First-principles data

- amorphous SiO2 with 4.1 OH per nm², band of the O-H stretch of hydrogen-bonded OH bonded to Hf and Si (one mode per cell) at the reacting site before the step O-H* + O-HfI3* → (O)2HfI2* + HI (earlier: HfI4 binds at O-H and loses I as HI), 1.5 nm² cell: GGA-PBEsol (remark: such values missed their lab check in r2SCAN+rVV10; one small patch, and a learned potential made the glass) ν̃_harm 3275 cm-1